Computed values

compound  symmetry  case  theory  Drude plasma frequency from r2SCAN, SOC-corrected where applicable [eV]
MgHfH4  R-3m, #166  spin-orbit: if heavy  the bands' velocities (r2SCAN, with PBEsol's spin-orbit correction)  4.43
Mg2HfB6  P6/mmm, #191  spin-orbit: if heavy  the bands' velocities (r2SCAN, with PBEsol's spin-orbit correction)  5.14
Ir2B  P63/mmc, #194  -  the bands' velocities (r2SCAN, with PBEsol's spin-orbit correction)  7.16
YTh3C2As2  R-3m, #166  spin-orbit: if heavy  the bands' velocities (r2SCAN, with PBEsol's spin-orbit correction)  2.56
TiW3B4  Pmm2  spin-orbit: if heavy  the bands' velocities (r2SCAN, with PBEsol's spin-orbit correction)  5.29
YSnSi  Cmcm, #63  spin-orbit: if heavy  the bands' velocities (r2SCAN, with PBEsol's spin-orbit correction)  5.15
TiNbSi2Te2  P4mm  spin-orbit: if heavy  the bands' velocities (r2SCAN, with PBEsol's spin-orbit correction)  3.02
CaLaPt  P4/mmm, #123  -  the bands' velocities (r2SCAN, with PBEsol's spin-orbit correction)  3.56
hafnium nitride (HfN)  P63/mmc, #194  spin-orbit: if heavy  the bands' velocities (r2SCAN, with PBEsol's spin-orbit correction)  2.49
OsWRe2O12  R-3m, #166  spin-orbit: if heavy  the bands' velocities (r2SCAN, with PBEsol's spin-orbit correction)  3.27
Hf2BTe MAX phase  -  spin-orbit: if heavy  the bands' velocities (r2SCAN, with PBEsol's spin-orbit correction)  4.03
Sc5Sn3O  P63/mcm, #193  spin-orbit: if heavy  the bands' velocities (r2SCAN, with PBEsol's spin-orbit correction)  1.63
Sc2HfTaCN3  P4mm, #99  spin-orbit: if heavy  the bands' velocities (r2SCAN, with PBEsol's spin-orbit correction)  5.04
ScHfN2  I41/amd, #141  spin-orbit: if heavy  the bands' velocities (r2SCAN, with PBEsol's spin-orbit correction)  6.75
Co3SnGe2  P-62m, #189  -  the bands' velocities (r2SCAN, with PBEsol's spin-orbit correction)  4.48
HfTaMoTc  F-43m, #216  spin-orbit: if heavy  the bands' velocities (r2SCAN, with PBEsol's spin-orbit correction)  7.29
B2 IrAl  -  spin-orbit: if heavy  the bands' velocities (r2SCAN, with PBEsol's spin-orbit correction)  3.97
Lu3SiSe2  P-3m1  spin-orbit: if heavy  the bands' velocities (r2SCAN, with PBEsol's spin-orbit correction)  4.38
LuPd2Ag2  Cmmm, #65  spin-orbit: if heavy  the bands' velocities (r2SCAN, with PBEsol's spin-orbit correction)  3.92
Ta3NbC4  Pm-3m, #221  spin-orbit: if heavy  the bands' velocities (r2SCAN, with PBEsol's spin-orbit correction)  8.01
Pt4TeSe3  R3m, #160  spin-orbit: if heavy  the bands' velocities (r2SCAN, with PBEsol's spin-orbit correction)  4.81
Ta5W2Mo2B2  Cmmm, #65  spin-orbit: if heavy  the bands' velocities (r2SCAN, with PBEsol's spin-orbit correction)  5.01
HfZrSi2  Amm2, #38  spin-orbit: if heavy  the bands' velocities (r2SCAN, with PBEsol's spin-orbit correction)  3.54
ReTcB4  Pmmn  spin-orbit: if heavy  the bands' velocities (r2SCAN, with PBEsol's spin-orbit correction)  5.55
tantalum monoboride (TaB)  I41/amd, #141  spin-orbit: if heavy  the bands' velocities (r2SCAN, with PBEsol's spin-orbit correction)  4.09
HfAl2  Fd-3m  spin-orbit: if heavy  the bands' velocities (r2SCAN, with PBEsol's spin-orbit correction)  1.73
Ta2W3Sb2  I4/mmm, #139  spin-orbit: if heavy  the bands' velocities (r2SCAN, with PBEsol's spin-orbit correction)  2.63
CsCl-type MgHg  -  spin-orbit: if heavy  the bands' velocities (r2SCAN, with PBEsol's spin-orbit correction)  8.93
Ge2Te3  P-31m, #162  -  the bands' velocities (r2SCAN, with PBEsol's spin-orbit correction)  2.34
CaTaB4  P6/mmm, #191  -  the bands' velocities (r2SCAN, with PBEsol's spin-orbit correction)  4.54
Pd3TeSe3  R3m  spin-orbit: if heavy  the bands' velocities (r2SCAN, with PBEsol's spin-orbit correction)  4.37
Ca2Th3BAs3  P63/mcm, #193  spin-orbit: if heavy  the bands' velocities (r2SCAN, with PBEsol's spin-orbit correction)  1.88